Compound	Case	Method	Remark	Result
amorphous InGaZnO_x (In/Ga/Zn molar ratio 1/4/1)	Ga atom (bonded to 4 O at 1.81 to 1.87 Å) (the highest in coupling of 3 such), defect-free quenched configuration #6	r2SCAN with semicore states	such values missed their lab check; a learned potential made the glass	quadrupole coupling C_Q of ⁷¹Ga -7.6 MHz
a-In-Ga-O (cation ratio In:Ga = 1:5)	Ga atom (neighbours O at 1.85, 1.86 and 1.97 Å; H at 1.52 Å; nearest metal Ga at 2.99 Å; 1.52 Å from the defect) at interstitial H (charge -1; as H on metal; nearest metals Ga at 1.5 Å, Ga at 2.6 Å, Ga at 2.7 Å, In at 2.8 Å and Ga at 3.1 Å)	HSE06 on r2SCAN geometries	such values missed their lab check; a learned potential made the glass; usually not the lowest form at this charge; includes a lasting rearrangement of the glass	quadrupole coupling C_Q of ⁷¹Ga 36.8 MHz; field-gradient asymmetry η 0.82